According to DFT-PBE, Cd6S5Se (space group #164) (remark: doubtful) has a D(E) averaged from about 0.4 eV below to about 0.4 eV above E_F of 0.087 states/eV per atom. At the GW (G₀W₀@PBE) level, HfPtS4 (space group #10) shows a calculated minimum direct band gap of 1.563 eV. According to r2SCAN+D3(BJ), ordered Hf0.5Zr0.25Ti0.25Se2 (space group #164) (biaxial ε_∥ = +1.2%, (0001) plane) has a lattice strain perpendicular to the (0001) planes of -0.583 %. At the PET-OMAD-S (machine-learned potential) level, Ru2NbN2 (space group #160) (remark: doubtful: the cell's symmetry or starting geometry may have kept it from a lower structure) shows a lowest ω_opt(Γ) (< 0 if imaginary) of -81.69 cm⁻¹. According to WC, AuCuCl2 (space group #156) has a lowest ω_opt(Γ) (< 0 if imaginary) of -36.87 cm⁻¹. At the DFT-PBE level, Sr2PbHf3O9 (space group #123) shows a lowest ω_opt(Γ) (< 0 if imaginary) of -79.52 cm⁻¹. According to DFT (r2SCAN), Ru3Rh2Al5 (space group #123) (biaxial ε_∥ = +2%, (100) plane) (remark: doubtful: the k-mesh, or the interpolation on it, may be too coarse) has an electronic DOS g(E_F) of 0.504 states/eV per atom. At the hybrid DFT (HSE06) level, a nanosheet of AsSbSeTe2 shows a calculated band gap of 1.01 eV. At the DFT (LDA) level, a nanosheet of ordered W0.5Mo0.5Se2 shows an ionization energy of 5.48 eV. According to DFT-PBE, TaSbO5 (space group #107) has an electron band mass of 0.96 mₑ. According to DFT-PBEsol, Mg3ZnO4 (space group Pmm2) (+0.75% biaxial strain in the (010) plane) has a distance from O to its farthest first-shell neighbor of 2.104 Å and a lattice strain perpendicular to the (010) planes of -0.546 %. According to DFT-PBEsol, Hf3Nb3C4 (space group #156) (under 12 GPa pressure) has a V/N of 13.1 Å³ per atom. At the PBE+D3(BJ) level, ZnSiN2 (space group P-6m2) shows a D(E) averaged from about 0.2 eV below to about 0.2 eV above E_F of 0.271 states/eV per atom and a Fermi-surface average of v_F of 5.059 10⁵ m/s. At the DFT (LDA) level, Y3AlN4 (space group #166) (remark: doubtful: it includes the strain energy of another functional's geometry) shows a formation energy of -2.06 eV per atom. At the SevenNet-0 (machine-learned potential) level, NbSiC2 (space group P63mc) (remark: doubtful: it relaxed to a cell whose proportions differ from the given one's by over 8%) shows a V/N of 12.1 Å³ per atom. According to DFT-PBEsol, HfMoPt8 (space group #2) has a formation energy of -0.52 eV per atom.